At the r2SCAN on r2SCAN+rVV10 geometries level, a surface Cu atom (bonded to 9 Cu, and to Cl of the adsorbate; 0.1 Å above the adsorbate-free surface's top heavy atom; one of 4 alike) beside reacted Al2Cl6 (split into Al2Cl5 (on Cu) and Cl (on Cu)) on pristine Cu(111) (coverage 1.14 per nm²) (remark: other products may be lower) shows a Cu Bader charge (ground state) of 0.09 e, a Cu Bader charge (core-hole state, incl. hole charge) of 0.59 e and a range of initial-state Cu 2p3/2 core-level shifts among like atoms (max − min) of 0.11 eV.